Calculated properties

IrNiScZn (space group Pmmm, orthorhombic) by r²SCAN => zinc 3d occupation number per atom 9.9, barycentre of the filled part of the Zn 3d band referenced to the Fermi energy -7.46 eV
Ag2CdF6Pb (space group P21/c, monoclinic) by r²SCAN => silver 4d occupation number per atom 9.9, Ag 4d-band center vs. VBM (occupied states) -0.83 eV, lead 6s occupation number per atom 1.9, Pb 6s-band center vs. VBM (occupied states) -5.08 eV, lead 6p occupation number per atom 0.7, Pb 6p-band center vs. VBM (occupied states) -3.98 eV
Al3C3Cr2W4 (space group C2/c, monoclinic) by r²SCAN => carbon 2p occupation number per atom 3.2, barycentre of the filled part of the C 2p band referenced to the Fermi energy -5.82 eV
GaPd2Pt3 (space group C2/m, monoclinic) by r²SCAN => gallium 4p occupation number per atom 2.1, barycentre of the filled part of the Ga 4p band referenced to the Fermi energy -5.14 eV
Ag3In4SnSr2 (space group P-4m2, tetragonal) by r²SCAN => silver 4d occupation number per atom 9.8, barycentre of the filled part of the Ag 4d band referenced to the Fermi energy -5.07 eV, indium 5s occupation number per atom 1.4, barycentre of the filled part of the In 5s band referenced to the Fermi energy -5.49 eV, indium 5p occupation number per atom 2.5, barycentre of the filled part of the In 5p band referenced to the Fermi energy -2.42 eV
Ra3S5Ti (space group I4/mcm, tetragonal) by r2SCAN+rVV10 => titanium 3d occupation number per atom 2.7, sulfur 3p occupation number per atom 5.1, S 3p-band center vs. VBM (occupied states) -1.91 eV
C11H20N2O (space group P21, monoclinic) by r2SCAN+rVV10 => carbon 2p occupation number per atom 2.9, C 2p-band center vs. VBM (occupied states) -4.77 eV, hydrogen 1s occupation number per atom 0.7, H 1s-band center vs. VBM (occupied states) -4.91 eV, oxygen 2p occupation number per atom 4.7, O 2p-band center vs. VBM (occupied states) -2.72 eV
Ag2BeO4Si (space group Pca21, orthorhombic) by r²SCAN => silver 4d occupation number per atom 9.9, Ag 4d-band center vs. VBM (occupied states) -2.04 eV, silicon 3p occupation number per atom 1.0, Si 3p-band center vs. VBM (occupied states) -5.35 eV, oxygen 2p occupation number per atom 5.1, O 2p-band center vs. VBM (occupied states) -3.71 eV
BaCl4Mn (space group I41/amd, tetragonal) by r2SCAN+U+rVV10 => barium 5p occupation number per atom 6.0, Ba 5p-band center vs. VBM (occupied states) -10.89 eV, manganese 3d occupation number per atom 5.2, Mn 3d-band center vs. VBM (occupied states) -2.23 eV, chlorine 3p occupation number per atom 5.7, Cl 3p-band center vs. VBM (occupied states) -1.69 eV
AgInGa2 (space group C2/m) by r²SCAN => silver 4d occupation number per atom 9.7, barycentre of the filled part of the Ag 4d band referenced to the Fermi energy -5.54 eV, indium 5s occupation number per atom 1.1, barycentre of the filled part of the In 5s band referenced to the Fermi energy -5.26 eV, indium 5p occupation number per atom 1.9, barycentre of the filled part of the In 5p band referenced to the Fermi energy -3.79 eV
ScPd6Zn (space group P4/mmm) by r²SCAN => scandium 3d occupation number per atom 1.7, barycentre of the filled part of the Sc 3d band referenced to the Fermi energy -2.56 eV, palladium 4d occupation number per atom 9.4, barycentre of the filled part of the Pd 4d band referenced to the Fermi energy -2.65 eV, zinc 3d occupation number per atom 10, barycentre of the filled part of the Zn 3d band referenced to the Fermi energy -6.94 eV
AsFeZr (space group Pnma, orthorhombic) by r²SCAN => arsenic 4p occupation number per atom 3.8, barycentre of the filled part of the As 4p band referenced to the Fermi energy -4.84 eV